## La4YSc3Se8 [R-3m]
r2SCAN results
imaginary dielectric function ε_2 (interband only) at 0.5 eV: 38
imaginary dielectric function ε_2 (interband only) at 0.75 eV: 7.7
imaginary dielectric function ε_2 (interband only) at 1 eV: 3.7
imaginary dielectric function ε_2 (interband only) at 1.25 eV: 2.8
imaginary dielectric function ε_2 (interband only) at 1.5 eV: 2.5
imaginary dielectric function ε_2 (interband only) at 2 eV: 2.5